According to r²SCAN, the H_i–O_i complex in polar orthorhombic HfO2 (#29) (charge -1, at a 3-fold site of O, C1 symmetry, atom: the defect's H, with 1 O and 2 Hf as neighbours) has a H···O distance to the nearest acceptor that the O–H bond points toward of 1.6 Å, a donor–acceptor distance d(O···O) for the closest acceptor faced by O–H of 2.38 Å and a donor–hydrogen–acceptor angle for O–H and the nearest acceptor it faces (O) of 133 deg.
According to r²SCAN, N on O's site next to interstitial H in rutile SnO2 (P42/mnm) (charge 0, Cs symmetry, atom: the defect's H, with 1 N as neighbours) has a H···O distance to the nearest acceptor that the N–H bond points toward of 2.15 Å, a N···O distance to the nearest acceptor that the N–H bond points toward of 3.16 Å and a N-H···O angle to the nearest acceptor that the N-H bond points toward of 168 deg.
According to r²SCAN, a vacancy of Zr next to interstitial H in ZrSiO4 (I41/amd) (charge -3, C1 symmetry, atom: the defect's H, with 1 O as neighbours) has a H···O distance to the nearest acceptor that the O–H bond points toward of 2.15 Å, a donor–acceptor distance d(O···O) for the closest acceptor faced by O–H of 2.91 Å and a donor–hydrogen–acceptor angle for O–H and the nearest acceptor it faces (O) of 133 deg.